DFT results

[RPBE] diffusion of the pair of substitutional Si and a vacancy on Al sites along the Σ3 (112)[1-10] symmetric tilt grain boundary in L12 Al3Sc (remark: not checked against measurements): defect segregation energy with respect to bulk Al3Sc (negative = bound) = -0.77 eV